Computed values

Si$_2$As$_2$O(010) slab (Cmc2$_1$, #36), 12.6 Å film | PBEsol | surface energy: 0.66 J/m2